[ωB97X-D3(BJ)] vapor-phase conversion of IrCl3 and Al(CH3)3 into Ir(CH3)Cl2 and Al(CH3)2Cl by exchange of ligands: entropy of reaction at 298 K and 1 bar = 6.8 J/(mol K), vibrational zero-point term in ΔrH = 4.9 kJ/mol
[r2SCAN meta-GGA] amorphous In-Ga-Zn oxide (In:Ga:Zn = 1:1:2), Ga atom (bonded to 4 O; 3.38 Å from the defect) at interstitial H (charge -1; as a hydroxyl; nearest metals Ga at 2.4 Å, In at 2.7 Å, In at 2.8 Å, Zn at 3.0 Å and In at 3.0 Å) (remark: such values missed their lab check; a learned potential made the glass; it may ionize in a larger cell; metals trap two of the electrons, and in HSE06 such forms are almost never as stable as charge +1; includes a lasting rearrangement of the glass): gallium-71 quadrupolar coupling C_Q = 11.6 MHz, quadrupolar asymmetry parameter ηQ = 0.88
[r2SCAN+rVV10] isolated TiO2(112) slab of 6 cation layers cleaved from bulk anatase (I41/amd), replacement of 3 O by 2 N at an areal density of 1 per 29 Å² on each face (remark: not checked against measurements): mean d(M–N_3c) at the surface = 1.95 Å, average net atomic charge (Bader) of surface nitrogen with 3 cation neighbors = -1.29 e, mean d(M–N_4c) at the surface = 2.07 Å, average net atomic charge (Bader) of surface nitrogen with 4 cation neighbors = -1.55 e, mean d(M–O_2c) at the surface = 1.85 Å, average net atomic charge (Bader) of surface oxygen with 2 cation neighbors = -1.07 e
[r2SCAN meta-GGA] ruthenium (P63/mmc), migration of a substitutional Zr impurity atom into a neighboring V_Ru, jump vector (1, 1, 0) in fractional coordinates, jump length 2.7 Å (remark: not checked against measurements): migration barrier = 0.90 eV